YNbO4 (P21), neutral Y interstitial, 24-atom cell
functional: DFT-LDA
remark: doubtful
net spin magnetization integrated over the cell: 0.019 μB
largest on-site spin moment: 0.005 μB

H-lanthanum borate (010) (P2₁/m, No. 11), film 7.7 angstroms in thickness
functional: HSE06 hybrid DFT
calculated smallest direct gap: 5.301 eV